Computed values

- low-density a-InGaZnO4 (ρ = 5.24 g/cm³), O atom (bonded to 2 Ga and 1 Zn; 2.66 Å from the defect) at interstitial H (charge +1; as a hydroxyl; nearest metals Zn at 2.5 Å, Zn at 2.5 Å, In at 2.8 Å, In at 2.8 Å and Ga at 2.9 Å): HSE06 on r2SCAN geometries (remark: such values missed their lab check; a learned potential made the glass; includes a lasting rearrangement of the glass) ¹⁷O quadrupolar coupling constant C_Q -6.70 MHz